Relaxed structures from a DFT study of Si2H6 adsorbed on Si-terminated CoSi2(111) precovered with 2.7 Me-amd per nm²

They can include metastable forms and reference structures, such as a clean host or a free molecule. Learned potentials proposed many of the starting structures, and made any amorphous part.

A slab (C16Co48H42N8Si98), relaxed in rev-vdW-DF2 with the first 72 atoms held:
212
Lattice="13.1029 0 0 -6.5515 11.3475 0 0 0 30" pbc="T T F"
Si 4.368 0 6
Si 10.919 0 6
Si 1.092 1.891 6
Si 7.643 1.891 6
Si -2.184 3.783 6
Si 4.368 3.783 6
Si 1.092 5.674 6
Si 7.643 5.674 6
Si -2.184 7.565 6
Si 4.368 7.565 6
Si -5.46 9.456 6
Si 1.092 9.456 6
Co 2.184 0 6.772
Co 8.735 0 6.772
Co -1.092 1.891 6.772
Co 5.46 1.891 6.772
Co 2.184 3.783 6.772
Co 8.735 3.783 6.772
Co -1.092 5.674 6.772
Co 5.459 5.674 6.772
Co -4.368 7.565 6.772
Co 2.184 7.565 6.772
Co -1.092 9.456 6.772
Co 5.459 9.456 6.772
Si 0 0 7.544
Si 6.551 0 7.544
Si 3.276 1.891 7.544
Si 9.827 1.891 7.544
Si 0 3.783 7.544
Si 6.551 3.783 7.544
Si -3.276 5.674 7.544
Si 3.276 5.674 7.544
Si 0 7.565 7.544
Si 6.551 7.565 7.544
Si -3.276 9.456 7.544
Si 3.276 9.456 7.544
Si 2.184 0 9.088
Si 8.735 0 9.088
Si -1.092 1.891 9.088
Si 5.46 1.891 9.088
Si 2.184 3.783 9.088
Si 8.735 3.783 9.088
Si -1.092 5.674 9.088
Si 5.459 5.674 9.088
Si -4.368 7.565 9.088
Si 2.184 7.565 9.088
Si -1.092 9.456 9.088
Si 5.459 9.456 9.088
Co 0 0 9.861
Co 6.551 0 9.861
Co 3.276 1.891 9.861
Co 9.827 1.891 9.861
Co 0 3.783 9.861
Co 6.551 3.783 9.861
Co -3.276 5.674 9.861
Co 3.276 5.674 9.861
Co 0 7.565 9.861
Co 6.551 7.565 9.861
Co -3.276 9.456 9.861
Co 3.276 9.456 9.861
Si 4.368 0 10.633
Si 10.919 0 10.633
Si 1.092 1.891 10.633
Si 7.643 1.891 10.633
Si -2.184 3.783 10.633
Si 4.368 3.783 10.633
Si 1.092 5.674 10.633
Si 7.643 5.674 10.633
Si -2.184 7.565 10.633
Si 4.368 7.565 10.633
Si -5.46 9.456 10.633
Si 1.092 9.456 10.633
Si 0.02 0.014 12.178
Si 6.562 0.008 12.176
Si 3.297 1.879 12.171
Si 9.827 1.881 12.176
Si -0.019 3.786 12.17
Si 6.525 3.783 12.182
Si -3.27 5.7 12.181
Si 3.281 5.687 12.173
Si 0.01 7.55 12.181
Si 6.557 7.552 12.175
Si -3.273 9.457 12.176
Si 3.258 9.46 12.178
Co 1.117 1.929 12.948
Co 7.646 1.904 12.943
Co 10.886 3.795 12.943
Co 1.102 5.642 12.947
Co 7.646 5.658 12.943
Co 4.384 7.584 12.944
Co 7.638 9.444 12.924
Co 4.385 11.337 12.934
Co 4.332 3.793 12.963
Co -2.164 7.595 12.966
Co 1.067 9.456 12.967
Co -2.162 11.323 12.971
Si 2.185 0.001 13.644
Si -1.089 1.899 13.638
Si 8.745 0.006 13.683
Si 5.457 1.898 13.666
Si -1.092 5.671 13.689
Si 5.455 5.676 13.7
Si 2.188 7.563 13.658
Si 8.734 7.554 13.704
Si 5.471 9.465 13.738
Si 2.188 3.786 13.789
Si 8.718 3.775 13.758
Si -1.079 9.46 13.813
Si 10.847 3.775 15.229
Si 1.108 5.632 15.235
Si 7.653 5.625 15.227
Si 4.388 7.623 15.229
Si 7.635 9.422 15.203
Si 4.402 11.32 15.244
Si 1.156 1.928 15.252
Si 7.654 1.898 15.261
Si 4.313 3.772 15.271
Si -2.158 7.601 15.255
Si 1.057 9.498 15.296
Si -2.13 11.295 15.297
Co -1.067 1.891 15.902
Co 5.449 1.87 15.933
Co 2.168 7.583 15.927
Co -4.338 11.319 15.905
Co 8.775 0.009 15.963
Co -1.108 5.66 15.999
Co 5.447 5.687 16.01
Co 8.734 7.516 16.03
Co 5.507 9.48 16.132
Co 8.684 3.771 16.164
Co 2.18 3.807 16.33
Co -1.079 9.447 16.374
Si 0.066 0.089 16.549
Si 6.432 3.747 16.611
Si -0.111 3.764 16.571
Si 3.32 5.788 16.593
Si 0.057 7.469 16.573
Si -3.369 9.439 16.578
Si 6.614 0.062 16.745
Si 3.292 1.832 16.705
Si 9.857 1.87 16.664
Si -3.232 5.688 16.683
Si 6.573 7.499 16.652
Si 3.284 9.481 16.68
N 5.907 8.69 18.017
N 9.156 4.462 18.07
N 2.036 3.871 18.349
H 1.072 5.74 18.344
H 7.518 5.76 18.309
H -5.242 9.434 18.297
N 10.246 2.421 18.433
H -2.209 7.561 18.388
N 3.609 8.844 18.444
N -1.08 9.332 18.407
N 3.082 1.828 18.525
H 7.518 1.84 18.624
H -2.767 11.226 18.606
N 0.046 11.33 18.579
H 10.944 0.503 18.833
C 9.998 3.649 18.832
C 4.779 8.359 18.788
H 1.583 9.086 18.821
C 8.174 5.146 18.942
C 6.952 9.261 18.891
C 2.49 2.884 19.11
C 1.443 4.998 19.061
C -1.698 8.209 19.111
C -0.506 10.255 19.171
C 3.44 0.655 19.3
C 7.222 1.055 19.335
C 11.017 1.508 19.276
H -1.02 1.785 19.305
C 2.463 8.684 19.335
H 6.61 10.226 19.307
H 7.553 4.401 19.472
H -0.947 7.59 19.641
H 2.267 7.629 19.574
H 0.588 4.689 19.691
H 2.182 5.494 19.718
H 8.66 5.813 19.674
H 7.216 8.572 19.712
H 2.569 0.244 19.842
H 4.227 6.581 19.811
H -2.451 8.55 19.846
H 8.129 0.716 19.867
H 4.248 0.866 20.022
H -2.427 5.281 20.05
H 5.932 7.023 20.024
C 4.917 7.429 19.959
H 6.524 1.51 20.061
C 10.608 4.187 20.096
H -1.482 3.782 20.227
H 10.607 1.486 20.3
H 2.638 9.243 20.272
C 2.357 2.943 20.611
C -0.467 10.105 20.671
H 1.297 2.922 20.912
H 4.66 7.91 20.918
H 2.777 3.884 20.998
H 10.022 3.914 20.992
H -0.049 9.126 20.952
H 2.868 2.112 21.105
H -1.483 10.146 21.096
H 0.135 10.886 21.146
H -4.202 9.583 21.328
H 5.131 10.341 21.466
H 0.017 0.923 21.76
Si 6.176 10.952 22.341
Si -5.046 9.563 22.558
H 7.636 8.154 22.828
H -4.214 10.035 23.707
H 5.576 11.192 23.689

A slab (C16Co48H42N8Si98), relaxed in rev-vdW-DF2 with the first 72 atoms held:
212
Lattice="13.1029 0 0 -6.5515 11.3475 0 0 0 30" pbc="T T F"
Si 4.368 0 6
Si 10.919 0 6
Si 1.092 1.891 6
Si 7.643 1.891 6
Si -2.184 3.783 6
Si 4.368 3.783 6
Si 1.092 5.674 6
Si 7.643 5.674 6
Si -2.184 7.565 6
Si 4.368 7.565 6
Si -5.46 9.456 6
Si 1.092 9.456 6
Co 2.184 0 6.772
Co 8.735 0 6.772
Co -1.092 1.891 6.772
Co 5.46 1.891 6.772
Co 2.184 3.783 6.772
Co 8.735 3.783 6.772
Co -1.092 5.674 6.772
Co 5.459 5.674 6.772
Co -4.368 7.565 6.772
Co 2.184 7.565 6.772
Co -1.092 9.456 6.772
Co 5.459 9.456 6.772
Si 0 0 7.544
Si 6.551 0 7.544
Si 3.276 1.891 7.544
Si 9.827 1.891 7.544
Si 0 3.783 7.544
Si 6.551 3.783 7.544
Si -3.276 5.674 7.544
Si 3.276 5.674 7.544
Si 0 7.565 7.544
Si 6.551 7.565 7.544
Si -3.276 9.456 7.544
Si 3.276 9.456 7.544
Si 2.184 0 9.088
Si 8.735 0 9.088
Si -1.092 1.891 9.088
Si 5.46 1.891 9.088
Si 2.184 3.783 9.088
Si 8.735 3.783 9.088
Si -1.092 5.674 9.088
Si 5.459 5.674 9.088
Si -4.368 7.565 9.088
Si 2.184 7.565 9.088
Si -1.092 9.456 9.088
Si 5.459 9.456 9.088
Co 0 0 9.861
Co 6.551 0 9.861
Co 3.276 1.891 9.861
Co 9.827 1.891 9.861
Co 0 3.783 9.861
Co 6.551 3.783 9.861
Co -3.276 5.674 9.861
Co 3.276 5.674 9.861
Co 0 7.565 9.861
Co 6.551 7.565 9.861
Co -3.276 9.456 9.861
Co 3.276 9.456 9.861
Si 4.368 0 10.633
Si 10.919 0 10.633
Si 1.092 1.891 10.633
Si 7.643 1.891 10.633
Si -2.184 3.783 10.633
Si 4.368 3.783 10.633
Si 1.092 5.674 10.633
Si 7.643 5.674 10.633
Si -2.184 7.565 10.633
Si 4.368 7.565 10.633
Si -5.46 9.456 10.633
Si 1.092 9.456 10.633
Si 0.007 0.017 12.168
Si 3.253 1.85 12.184
Si 9.822 1.909 12.17
Si 0.005 3.738 12.177
Si 6.561 3.782 12.172
Si -3.247 5.67 12.192
Si 3.276 5.677 12.166
Si -0.012 7.575 12.179
Si 6.578 7.58 12.171
Si -3.251 9.461 12.169
Si 3.246 9.49 12.18
Si -0.033 11.334 12.181
Co 10.921 0.059 12.943
Co 7.642 1.879 12.918
Co 4.363 3.773 12.905
Co 1.082 5.662 12.899
Co 7.657 5.673 12.933
Co 4.368 7.577 12.915
Co -5.41 9.492 12.929
Co -2.166 3.754 12.979
Co -2.177 7.592 12.973
Co 1.053 9.457 12.996
Co -2.204 11.309 13.039
Co 1.075 1.849 13.051
Si 5.454 1.888 13.626
Si 2.187 3.78 13.622
Si 5.464 5.681 13.648
Si 2.182 7.56 13.648
Si 5.465 9.475 13.558
Si 8.739 3.775 13.694
Si -1.085 5.664 13.668
Si 8.73 7.564 13.709
Si 2.171 11.344 13.698
Si 2.196 0.005 13.849
Si -1.087 1.905 13.842
Si -1.101 9.452 13.851
Si 10.895 0.068 15.242
Si 7.656 1.872 15.211
Si 4.396 3.809 15.207
Si 7.651 5.642 15.238
Si 1.093 5.678 15.184
Si 4.364 7.575 15.222
Si -5.452 9.46 15.208
Si -2.156 3.757 15.304
Si -2.208 7.554 15.269
Si 1.034 9.462 15.331
Si 1.098 1.898 15.376
Si -2.182 11.344 15.371
Co 5.472 9.524 15.786
Co 5.487 1.912 15.874
Co 2.205 3.815 15.871
Co -1.107 5.684 15.949
Co 5.482 5.697 15.939
Co 2.176 7.58 15.929
Co 8.758 3.761 15.999
Co 8.64 7.553 16.045
Co 2.208 11.292 16.004
Co 2.201 0.001 16.379
Co -1.089 1.908 16.389
Co -1.137 9.444 16.375
Si 6.506 11.269 16.517
Si 6.549 3.788 16.617
Si 3.281 5.681 16.576
Si 0.064 7.463 16.618
Si -3.366 9.346 16.588
Si 6.577 0.072 16.706
Si 9.705 1.861 16.655
Si 3.342 1.991 16.663
Si 0.071 3.872 16.692
Si 9.809 5.671 16.661
Si 6.383 7.674 16.723
Si 3.415 9.377 16.706
N 2.15 0.032 18.415
N 11.972 1.9 18.422
H -2.068 7.502 18.436
N -1.189 9.415 18.409
H 11.07 0.009 18.455
N 6.455 0.092 18.532
N 3.304 2.025 18.489
H 4.556 3.692 18.522
N 0.062 3.868 18.518
N 5.824 7.723 18.525
N 3.733 8.911 18.517
H -5.264 9.469 18.487
H 7.517 1.884 18.57
H 1.277 5.561 18.6
H 1.778 9.614 18.64
H 7.41 6.368 18.668
C 11.288 0.829 19.148
C 2.656 1.03 19.125
C -0.61 2.881 19.144
C -1.764 8.286 19.14
C 4.761 8.289 19.134
C -0.691 10.397 19.146
C 3.907 3.134 19.214
C -5.053 10.305 19.165
C 7.094 1.161 19.284
C 0.605 4.995 19.262
C 6.72 6.894 19.346
C 2.563 9.272 19.328
H 9.452 3.931 19.512
H 10.326 1.172 19.573
H 3.151 3.837 19.602
H -0.191 5.681 19.604
H -6.015 10.627 19.604
H -2.661 8.579 19.715
H -1.035 7.844 19.845
H 7.918 0.786 19.916
H 6.377 1.706 19.92
H 6.162 6.138 19.92
H 2.173 8.408 19.892
H 11.906 0.42 19.969
H 4.535 2.784 20.049
H 7.334 7.499 20.034
H -4.412 9.923 19.981
H 2.775 10.1 20.028
H 1.188 4.664 20.137
C 2.526 1.073 20.628
C -0.734 2.953 20.646
C 4.684 8.162 20.64
H 7.354 4.165 20.748
C -0.734 10.338 20.653
Si 8.84 4.063 20.868
H 4.159 7.233 20.924
H 1.556 0.674 20.952
H 2.627 2.095 21.009
H 11.591 2.288 21.032
H -0.974 3.979 20.956
H -0.004 9.6 21.028
H -1.72 10.01 21.008
H 3.307 0.459 21.108
H 0.217 2.686 21.134
H 5.681 8.128 21.091
H 4.138 8.999 21.087
H -0.5 11.305 21.109
H -3.826 7.215 21.365
H 9.142 2.843 21.683
Si 9.658 5.933 22.03
H -1.952 5.9 22.13
H 9.112 5.96 23.422

A slab (C16Co48H42N8Si98), relaxed in rev-vdW-DF2 with the first 72 atoms held:
212
Lattice="13.1029 0 0 -6.5515 11.3475 0 0 0 30" pbc="T T F"
Si 4.368 0 6
Si 10.919 0 6
Si 1.092 1.891 6
Si 7.643 1.891 6
Si -2.184 3.783 6
Si 4.368 3.783 6
Si 1.092 5.674 6
Si 7.643 5.674 6
Si -2.184 7.565 6
Si 4.368 7.565 6
Si -5.46 9.456 6
Si 1.092 9.456 6
Co 2.184 0 6.772
Co 8.735 0 6.772
Co -1.092 1.891 6.772
Co 5.46 1.891 6.772
Co 2.184 3.783 6.772
Co 8.735 3.783 6.772
Co -1.092 5.674 6.772
Co 5.459 5.674 6.772
Co -4.368 7.565 6.772
Co 2.184 7.565 6.772
Co -1.092 9.456 6.772
Co 5.459 9.456 6.772
Si 0 0 7.544
Si 6.551 0 7.544
Si 3.276 1.891 7.544
Si 9.827 1.891 7.544
Si 0 3.783 7.544
Si 6.551 3.783 7.544
Si -3.276 5.674 7.544
Si 3.276 5.674 7.544
Si 0 7.565 7.544
Si 6.551 7.565 7.544
Si -3.276 9.456 7.544
Si 3.276 9.456 7.544
Si 2.184 0 9.088
Si 8.735 0 9.088
Si -1.092 1.891 9.088
Si 5.46 1.891 9.088
Si 2.184 3.783 9.088
Si 8.735 3.783 9.088
Si -1.092 5.674 9.088
Si 5.459 5.674 9.088
Si -4.368 7.565 9.088
Si 2.184 7.565 9.088
Si -1.092 9.456 9.088
Si 5.459 9.456 9.088
Co 0 0 9.861
Co 6.551 0 9.861
Co 3.276 1.891 9.861
Co 9.827 1.891 9.861
Co 0 3.783 9.861
Co 6.551 3.783 9.861
Co -3.276 5.674 9.861
Co 3.276 5.674 9.861
Co 0 7.565 9.861
Co 6.551 7.565 9.861
Co -3.276 9.456 9.861
Co 3.276 9.456 9.861
Si 4.368 0 10.633
Si 10.919 0 10.633
Si 1.092 1.891 10.633
Si 7.643 1.891 10.633
Si -2.184 3.783 10.633
Si 4.368 3.783 10.633
Si 1.092 5.674 10.633
Si 7.643 5.674 10.633
Si -2.184 7.565 10.633
Si 4.368 7.565 10.633
Si -5.46 9.456 10.633
Si 1.092 9.456 10.633
Si 0.02 0.015 12.178
Si 6.561 0.008 12.176
Si 3.297 1.88 12.171
Si 9.826 1.882 12.176
Si -0.019 3.785 12.17
Si 6.525 3.784 12.182
Si -3.271 5.701 12.181
Si 3.281 5.687 12.173
Si 0.01 7.55 12.181
Si 6.557 7.553 12.175
Si -3.273 9.458 12.176
Si 3.258 9.46 12.178
Co 1.117 1.929 12.948
Co 7.645 1.904 12.943
Co 10.886 3.795 12.943
Co 1.102 5.641 12.947
Co 7.646 5.659 12.943
Co 4.384 7.584 12.944
Co 7.638 9.444 12.924
Co 4.385 11.337 12.935
Co 4.332 3.793 12.964
Co -2.165 7.595 12.966
Co 1.066 9.456 12.967
Co -2.163 11.323 12.971
Si 2.184 0.001 13.645
Si -1.089 1.9 13.639
Si 8.744 0.006 13.681
Si 5.457 1.898 13.666
Si -1.093 5.671 13.69
Si 5.455 5.676 13.7
Si 2.188 7.562 13.655
Si 8.734 7.555 13.705
Si 5.471 9.466 13.738
Si 2.188 3.786 13.789
Si 8.718 3.776 13.758
Si -1.08 9.46 13.813
Si 10.847 3.776 15.229
Si 1.108 5.631 15.235
Si 7.652 5.627 15.226
Si 4.388 7.623 15.229
Si 7.635 9.422 15.204
Si 4.403 11.32 15.244
Si 1.155 1.929 15.253
Si 7.653 1.898 15.261
Si 4.312 3.772 15.272
Si -2.159 7.602 15.256
Si 1.057 9.497 15.295
Si -2.132 11.295 15.296
Co -1.068 1.892 15.903
Co 5.448 1.87 15.934
Co 2.167 7.582 15.923
Co -4.339 11.32 15.907
Co 8.774 0.009 15.961
Co -1.109 5.66 16
Co 5.447 5.688 16.011
Co 8.733 7.518 16.031
Co 5.507 9.48 16.133
Co 8.682 3.772 16.161
Co 2.179 3.806 16.334
Co -1.079 9.447 16.373
Si 0.066 0.09 16.55
Si 6.431 3.747 16.61
Si -0.112 3.766 16.574
Si 3.32 5.788 16.592
Si 0.057 7.469 16.573
Si -3.37 9.44 16.58
Si 6.614 0.062 16.742
Si 3.291 1.831 16.707
Si 9.854 1.871 16.66
Si -3.233 5.69 16.683
Si 6.572 7.5 16.654
Si 3.284 9.478 16.677
N 5.907 8.694 18.021
N 9.152 4.463 18.068
H 1.127 5.764 18.348
H 7.515 5.761 18.309
H -5.246 9.449 18.299
N 10.238 2.42 18.43
N 2.042 3.871 18.353
H -2.216 7.568 18.39
N 3.608 8.847 18.442
N -1.074 9.33 18.406
N 3.088 1.828 18.528
H 7.508 1.845 18.623
H -2.728 11.239 18.607
N 0.052 11.328 18.576
H 10.941 0.503 18.829
C 9.993 3.649 18.83
C 4.779 8.37 18.793
H 1.582 9.094 18.814
C 8.17 5.146 18.941
C 6.953 9.263 18.897
C 2.5 2.886 19.114
C 1.456 5.001 19.065
C -1.692 8.208 19.11
C -0.494 10.251 19.169
C 3.456 0.656 19.301
C 7.225 1.054 19.332
C 11.015 1.51 19.269
H -1.023 1.79 19.286
C 2.46 8.691 19.332
H 6.604 10.22 19.322
H 7.549 4.401 19.469
H -0.94 7.579 19.628
H 2.261 7.637 19.572
H 0.572 4.705 19.66
H 8.657 5.812 19.674
H 7.227 8.57 19.711
H 2.582 0.224 19.825
H 2.186 5.468 19.754
H 8.14 0.72 19.854
H 4.189 6.654 19.907
H -2.433 8.551 19.856
H 4.247 0.877 20.037
H -2.427 5.281 20.045
H 5.921 7.025 20.025
C 4.921 7.473 19.989
H 6.53 1.499 20.067
C 10.606 4.186 20.093
H -1.483 3.78 20.221
H 10.615 1.49 20.297
H 2.633 9.251 20.268
C 2.393 2.96 20.617
C -0.446 10.099 20.668
H 1.348 3.101 20.934
H 4.731 8 20.94
H -0.053 9.109 20.945
H 2.96 3.827 20.995
H 10.022 3.915 20.989
H 0.164 0.728 21.069
H 2.783 2.063 21.105
H -1.456 10.169 21.102
H 0.181 10.863 21.138
H -4.168 9.139 21.466
H 5.46 10.239 22.044
Si 6.596 11.186 22.26
Si -4.502 10.024 22.621
H -3.382 10.996 22.813
H -0.268 0.682 23.454
H -4.608 9.184 23.852

A slab (C16Co48H42N8Si98), relaxed in rev-vdW-DF2 with the first 72 atoms held:
212
Lattice="13.1029 0 0 -6.5515 11.3475 0 0 0 30" pbc="T T F"
Si 4.368 0 6
Si 10.919 0 6
Si 1.092 1.891 6
Si 7.643 1.891 6
Si -2.184 3.783 6
Si 4.368 3.783 6
Si 1.092 5.674 6
Si 7.643 5.674 6
Si -2.184 7.565 6
Si 4.368 7.565 6
Si -5.46 9.456 6
Si 1.092 9.456 6
Co 2.184 0 6.772
Co 8.735 0 6.772
Co -1.092 1.891 6.772
Co 5.46 1.891 6.772
Co 2.184 3.783 6.772
Co 8.735 3.783 6.772
Co -1.092 5.674 6.772
Co 5.459 5.674 6.772
Co -4.368 7.565 6.772
Co 2.184 7.565 6.772
Co -1.092 9.456 6.772
Co 5.459 9.456 6.772
Si 0 0 7.544
Si 6.551 0 7.544
Si 3.276 1.891 7.544
Si 9.827 1.891 7.544
Si 0 3.783 7.544
Si 6.551 3.783 7.544
Si -3.276 5.674 7.544
Si 3.276 5.674 7.544
Si 0 7.565 7.544
Si 6.551 7.565 7.544
Si -3.276 9.456 7.544
Si 3.276 9.456 7.544
Si 2.184 0 9.088
Si 8.735 0 9.088
Si -1.092 1.891 9.088
Si 5.46 1.891 9.088
Si 2.184 3.783 9.088
Si 8.735 3.783 9.088
Si -1.092 5.674 9.088
Si 5.459 5.674 9.088
Si -4.368 7.565 9.088
Si 2.184 7.565 9.088
Si -1.092 9.456 9.088
Si 5.459 9.456 9.088
Co 0 0 9.861
Co 6.551 0 9.861
Co 3.276 1.891 9.861
Co 9.827 1.891 9.861
Co 0 3.783 9.861
Co 6.551 3.783 9.861
Co -3.276 5.674 9.861
Co 3.276 5.674 9.861
Co 0 7.565 9.861
Co 6.551 7.565 9.861
Co -3.276 9.456 9.861
Co 3.276 9.456 9.861
Si 4.368 0 10.633
Si 10.919 0 10.633
Si 1.092 1.891 10.633
Si 7.643 1.891 10.633
Si -2.184 3.783 10.633
Si 4.368 3.783 10.633
Si 1.092 5.674 10.633
Si 7.643 5.674 10.633
Si -2.184 7.565 10.633
Si 4.368 7.565 10.633
Si -5.46 9.456 10.633
Si 1.092 9.456 10.633
Si 0.016 0.018 12.176
Si 6.564 0.018 12.177
Si 3.296 1.883 12.17
Si 9.824 1.881 12.172
Si -0.033 3.784 12.171
Si 6.525 3.782 12.18
Si -3.271 5.699 12.179
Si 3.283 5.687 12.171
Si 0.009 7.55 12.179
Si 6.565 7.54 12.178
Si -3.275 9.463 12.174
Si 3.261 9.458 12.175
Co 1.113 1.932 12.944
Co 1.101 5.637 12.94
Co 4.389 7.581 12.943
Co 7.633 9.448 12.918
Co 4.383 11.337 12.937
Co 7.648 1.917 12.966
Co 4.334 3.796 12.962
Co 10.871 3.793 12.956
Co 7.655 5.639 12.964
Co -2.168 7.598 12.954
Co 1.066 9.454 12.958
Co -2.162 11.329 12.969
Si 2.184 0.005 13.637
Si -1.092 1.898 13.642
Si 2.189 7.56 13.645
Si 8.741 0.003 13.661
Si 5.455 1.901 13.673
Si -1.095 5.674 13.674
Si 5.455 5.675 13.703
Si 8.73 7.561 13.69
Si 5.468 9.465 13.736
Si 2.189 3.784 13.784
Si 8.722 3.768 13.806
Si -1.083 9.464 13.799
Si 1.159 1.931 15.249
Si 1.11 5.622 15.225
Si -2.17 7.605 15.238
Si 4.391 7.618 15.229
Si 7.623 9.437 15.194
Si 4.399 11.321 15.248
Si 7.671 1.907 15.299
Si 4.31 3.779 15.27
Si 10.838 3.757 15.255
Si 7.654 5.598 15.258
Si 1.048 9.483 15.283
Si -2.124 11.309 15.297
Co -1.064 1.891 15.906
Co 5.459 1.89 15.94
Co 2.165 7.569 15.91
Co -4.334 11.326 15.897
Co 2.21 11.338 15.927
Co -1.107 5.66 15.971
Co 5.449 5.688 16.018
Co 8.709 7.539 16.004
Co 5.503 9.483 16.132
Co 2.178 3.805 16.328
Co 8.719 3.765 16.349
Co -1.085 9.438 16.347
Si 0.072 0.089 16.547
Si 0.056 7.468 16.549
Si -0.114 3.766 16.569
Si 6.421 3.767 16.641
Si -3.23 5.741 16.582
Si 3.319 5.782 16.596
Si -3.374 9.445 16.564
Si 6.603 0.053 16.73
Si 3.297 1.837 16.712
Si 9.885 1.819 16.698
Si 6.566 7.502 16.666
Si 3.275 9.462 16.657
N 5.894 8.706 18.025
N 1.978 3.849 18.343
H 1.118 5.766 18.338
H -2.217 7.527 18.347
H -5.27 9.49 18.302
N 8.857 3.94 18.372
H 7.503 5.543 18.432
N 3.589 8.835 18.425
N -1.099 9.309 18.372
N 3.023 1.804 18.526
N 10.093 2.002 18.506
H 10.973 0.126 18.597
H -2.753 11.231 18.608
N -0.01 11.325 18.563
H 7.319 1.898 18.651
C 4.764 8.378 18.791
H 1.569 9.117 18.801
C 6.947 9.259 18.909
C 1.359 4.966 19.05
C 2.381 2.837 19.1
C 9.588 3.099 19.097
C 8.187 5.012 19.108
C -1.688 8.166 19.065
C -0.548 10.237 19.144
C 3.367 0.621 19.294
C 10.834 0.999 19.251
C 7.052 1.09 19.345
C 2.436 8.676 19.308
H 6.588 10.189 19.386
H 11.839 1.356 19.544
H 0.414 4.675 19.547
H 8.902 5.759 19.504
H 2.211 7.619 19.51
H -0.92 7.542 19.559
H 7.25 8.539 19.686
H 2.475 0.153 19.75
H 2.037 5.383 19.819
H -2.422 8.489 19.827
H 7.952 0.814 19.921
H 6.289 1.491 20.037
H 7.589 4.614 19.95
H 4.129 6.738 20.001
H 5.885 7.008 20.008
C 4.912 7.512 20.009
H 4.102 0.844 20.086
H 10.287 0.669 20.152
H 2.617 9.201 20.263
C 2.122 2.841 20.585
C 9.833 3.33 20.566
C -0.516 10.079 20.644
H 1.045 2.957 20.787
H 9.933 4.401 20.778
H 10.747 2.826 20.9
H 4.81 8.083 20.948
H -0.112 9.093 20.919
H 2.465 1.925 21.071
H 2.628 3.693 21.065
H -1.531 10.135 21.069
H 0.098 10.848 21.124
H 8.994 2.95 21.176
H -1.52 6.153 21.477
H -3.993 9.002 21.676
H 8.009 6.842 21.814
Si -4.121 7.754 22.488
Si -2.043 6.698 22.764
H -1.046 7.669 23.311
H -2.182 5.57 23.734
H -4.671 8.12 23.829
